{"formula": "C₆H₄Br₂S", "sg": "P2₁/c", "xc": "r²SCAN+rVV10", "electron mass (along b) [m_e]": 3.4, "electron mass (at 7° from [10−1]) [m_e]": 9.4, "electron mass (at 3° from [101]) [m_e]": 20}
{"formula": "O8 P2 Ra1 U1", "sg": "C2/c", "xc": "r²SCAN+U", "electron mass (along c) [m_e]": 28}
{"formula": "Ge1 In1 O6 W1", "sg": "P4₂nm", "xc": "r²SCAN+U", "electron mass (in the ab plane) [m_e]": 1.5, "electron mass (along c) [m_e]": 15}
{"formula": "F1 O2 V1", "sg": "Cc", "xc": "r²SCAN", "electron mass (along [101]) [m_e]": 1.2, "electron mass (along b) [m_e]": 5.6}
{"formula": "Ca2Cd3O5", "sg": "C2/m", "xc": "r²SCAN", "electron mass (at 18° from [10−1]) [m_e]": 0.25, "electron mass (at 18° from [101]) [m_e]": 0.28, "electron mass (along b) [m_e]": 0.30}
{"formula": "Ho2 Li3 Te6 Y1", "sg": "C2/m", "xc": "r²SCAN+rVV10", "electron mass (along a) [m_e]": 0.36, "electron mass (along b) [m_e]": 0.37, "electron mass (normal to the ab plane) [m_e]": 0.49}
{"formula": "Ag1 F8 Li2 Pt1", "sg": "Cmmm", "xc": "r²SCAN", "electron mass (along a) [m_e]": 11, "electron mass (along b) [m_e]": 50}
{"formula": "F5 Sc1 Sn1", "sg": "C2/c", "xc": "r²SCAN", "electron mass (at 3° from c) [m_e]": 0.56, "electron mass (along b) [m_e]": 1.4, "electron mass (at 3° from the normal to the bc plane) [m_e]": 2.8}
{"formula": "Al4 Ga1 P5", "sg": "Imm2", "xc": "r²SCAN", "electron mass (along b) [m_e]": 0.35, "electron mass (along a) [m_e]": 0.35, "electron mass (along c) [m_e]": 0.35}
{"formula": "Tl3LaTb2Se6", "sg": "C2/m", "xc": "r²SCAN+rVV10", "electron mass (along a) [m_e]": 0.57, "electron mass (along b) [m_e]": 0.85, "electron mass (normal to the ab plane) [m_e]": 2.9}
{"formula": "Sr6MnIn(BO3)6", "sg": "P-1", "xc": "r²SCAN+U", "electron mass (at 3° from a) [m_e]": 15}
{"formula": "C₆H₁₀N₂₀O₆", "sg": "P1̄", "xc": "r²SCAN+rVV10", "electron mass (at 19° from the normal to the bc plane) [m_e]": 10, "electron mass (at 5° from b) [m_e]": 25}
{"formula": "La2 Lu1 O6 Rh1", "sg": "P2₁/c", "xc": "r²SCAN", "electron mass (at 2° from the normal to the ab plane) [m_e]": 0.78, "electron mass (at 2° from a) [m_e]": 2.0, "electron mass (along b) [m_e]": 2.0}
{"formula": "Ca1 Cd2 O3", "sg": "P3̄m1", "xc": "r²SCAN", "electron mass (in the ab plane) [m_e]": 0.25, "electron mass (along c) [m_e]": 0.28}
{"formula": "Ag3 P1 Se4", "sg": "I4̄2m", "xc": "r²SCAN+rVV10", "electron mass (in the ab plane) [m_e]": 0.12, "electron mass (along c) [m_e]": 0.14}
{"formula": "Be2 F8 Sr1 Zn1", "sg": "C2/m", "xc": "r²SCAN", "electron mass (along b) [m_e]": 0.60, "electron mass (along [101]) [m_e]": 0.62, "electron mass (at 4° from [10−1]) [m_e]": 0.63}